First-principles data

compound, system, method, remark, result
dissociation of adsorbed CH₃CH₂I into adsorbed C₂H₅ and I on PF₃-precovered Rh(111) (3.0 PF₃ per nm²), surface cell area 1.01 nm², rev-vdW-DF2, this method missed its lab check on clean surfaces' barriers, "activation energy (E_a) relative to the adsorbed reactant state 0.58 eV; reverse activation barrier from the separately adsorbed products 1.76 eV; change in apparent activation energy relative to the clean surface, both measured from the gas phase 0.10 eV"
reaction Al(EtCp)Cl2* → AlCl2* + (EtCp)* on Al-terminated NiAl(100), -, rev-vdW-DF2, "this method missed its lab check; an adsorbate's ring lies on the surface, and has nearly left its metal", activation energy (E_a) relative to the adsorbed reactant state 0.04 eV